DFT results

Task: estimate the r2SCAN on r2SCAN+rVV10 geometries result for the adsorbed product of the step O-Hf(C5H5)(NMe2)2* + MeOH → O-Hf(C5H5)(NMe2)(OMe)* + HNMe2 (earlier: HfCp(NMe2)3 binds at O-H and loses NMe2 as HNMe2) on silanol-terminated SiO2 (α-cristobalite, (101) face) with 4.9 single ≡Si–OH sites per nm² (coverage 0.61 per nm²) (remark: the product may have lower forms).
Answer: ΔE_vac relative to the adsorbate-free surface -0.58 eV